* rhombohedral AlPdO2 [No. 166]: HSE12 density of states within about 0.2 eV of the Fermi level 0.067 states/eV per atom
* rhombohedral Al3AgZr2 [No. 166]: r2SCAN+SOC density of states within about 0.2 eV of the Fermi level 0.762 states/eV per atom